r²SCAN + SOC gives negative charge carriers (e⁻) in beta′-As$_{2}$Te$_{3}$ (remark: The undoped crystal's own electrons and holes change the coefficient by 10 μV/K or more up to 10¹⁹ per cm³ at 600 K and up to 10²⁰ at 900 K, and the second set's often at heavier doping and lower temperature too. Those values hang on the gap, and on giving electrons and holes the same relaxation time. r2SCAN usually makes a gap too narrow. In the DFT code and without spin-orbit coupling, HSE06 gives these bands a gap of 0.62 eV) a thermopower at 300 K for a doping level of 1e+18 cm⁻³ of -402 μV K⁻¹, a thermopower at 300 K for a doping level of 1e+19 cm⁻³ of -222 μV K⁻¹, a thermopower at 300 K for a doping level of 1e+20 cm⁻³ of -97 μV K⁻¹ and a thermopower at 300 K for a doping level of 1e+21 cm⁻³ of -40 μV K⁻¹. r²SCAN + SOC predicts that negative charge carriers (e⁻) in Ga$_{4}$SnS$_{7}$ (Pc) has a thermopower at 300 K for a doping level of 1e+18 cm⁻³ of -424 μV K⁻¹, a thermopower at 300 K for a doping level of 1e+19 cm⁻³ of -232 μV K⁻¹, a thermopower at 300 K for a doping level of 1e+20 cm⁻³ of -86 μV K⁻¹ and a thermopower at 300 K for a doping level of 1e+21 cm⁻³ of -38 μV K⁻¹. HSE06 + SOC predicts that holes in InS (Pnnm) has a thermopower at 300 K for a doping level of 1e+18 cm⁻³ of 491 μV K⁻¹, a thermopower at 300 K for a doping level of 1e+19 cm⁻³ of 295 μV K⁻¹, a thermopower at 300 K for a doping level of 1e+20 cm⁻³ of 123 μV K⁻¹ and a thermopower at 300 K for a doping level of 1e+21 cm⁻³ of 31 μV K⁻¹. HSE06 + SOC predicts that negative charge carriers (e⁻) in chalcopyrite CuGaSe$_{2}$ has a thermopower at 300 K for a doping level of 1e+18 cm⁻³ of -222 μV K⁻¹, a thermopower at 300 K for a doping level of 1e+19 cm⁻³ of -76 μV K⁻¹ and a thermopower at 300 K for a doping level of 1e+20 cm⁻³ of -22 μV K⁻¹. HSE06 + SOC gives electrons in Cu2WSe4 (P-42m) a thermopower at 300 K for a doping level of 1e+18 cm⁻³ of -557 μV K⁻¹, a thermopower at 300 K for a doping level of 1e+19 cm⁻³ of -360 μV K⁻¹, a thermopower at 300 K for a doping level of 1e+20 cm⁻³ of -171 μV K⁻¹ and a thermopower at 300 K for a doping level of 1e+21 cm⁻³ of -48 μV K⁻¹. r²SCAN + SOC predicts that negative charge carriers (e⁻) in KYTe$_{2}$ (R-3m) has a thermopower at 300 K for a doping level of 1e+18 cm⁻³ of -537 μV K⁻¹, a thermopower at 300 K for a doping level of 1e+19 cm⁻³ of -340 μV K⁻¹, a thermopower at 300 K for a doping level of 1e+20 cm⁻³ of -158 μV K⁻¹ and a thermopower at 300 K for a doping level of 1e+21 cm⁻³ of -45 μV K⁻¹. HSE06 + SOC predicts that holes in K$_{2}$TiF$_{6}$ (P-3m1) (remark: The holes are so heavy that they may hop rather than move in bands, which the calculation assumes) has a thermopower at 300 K for a doping level of 1e+18 cm⁻³ of 863 μV K⁻¹, a thermopower at 300 K for a doping level of 1e+19 cm⁻³ of 665 μV K⁻¹, a thermopower at 300 K for a doping level of 1e+20 cm⁻³ of 466 μV K⁻¹ and a thermopower at 300 K for a doping level of 1e+21 cm⁻³ of 268 μV K⁻¹. r²SCAN + SOC predicts that electrons in CaGeF6 (R-3) has a thermopower at 300 K for a doping level of 1e+18 cm⁻³ of -444 μV K⁻¹, a thermopower at 300 K for a doping level of 1e+19 cm⁻³ of -250 μV K⁻¹, a thermopower at 300 K for a doping level of 1e+20 cm⁻³ of -90 μV K⁻¹ and a thermopower at 300 K for a doping level of 1e+21 cm⁻³ of -21 μV K⁻¹. HSE06 + SOC predicts that electrons in GaAl2N3 (Cc) has a thermopower at 300 K for a doping level of 1e+18 cm⁻³ of -454 μV K⁻¹, a thermopower at 300 K for a doping level of 1e+19 cm⁻³ of -266 μV K⁻¹, a thermopower at 300 K for a doping level of 1e+20 cm⁻³ of -112 μV K⁻¹ and a thermopower at 300 K for a doping level of 1e+21 cm⁻³ of -29 μV K⁻¹. HSE06 + SOC predicts that negative charge carriers (e⁻) in cubic AlAs has a thermopower at 300 K for a doping level of 1e+18 cm⁻³ of -455 μV K⁻¹, a thermopower at 300 K for a doping level of 1e+19 cm⁻³ of -261 μV K⁻¹, a thermopower at 300 K for a doping level of 1e+20 cm⁻³ of -97 μV K⁻¹ and a thermopower at 300 K for a doping level of 1e+21 cm⁻³ of -28 μV K⁻¹. HSE06 + SOC predicts that holes in matlockite-type LaOCl has a thermopower at 300 K for a doping level of 1e+18 cm⁻³ of 664 μV K⁻¹, a thermopower at 300 K for a doping level of 1e+19 cm⁻³ of 469 μV K⁻¹, a thermopower at 300 K for a doping level of 1e+20 cm⁻³ of 291 μV K⁻¹ and a thermopower at 300 K for a doping level of 1e+21 cm⁻³ of 146 μV K⁻¹. HSE06 + SOC gives negative charge carriers (e⁻) in LiMgVO$_{4}$ (Cmcm) a thermopower at 300 K for a doping level of 1e+18 cm⁻³ of -694 μV K⁻¹, a thermopower at 300 K for a doping level of 1e+19 cm⁻³ of -496 μV K⁻¹, a thermopower at 300 K for a doping level of 1e+20 cm⁻³ of -301 μV K⁻¹ and a thermopower at 300 K for a doping level of 1e+21 cm⁻³ of -136 μV K⁻¹.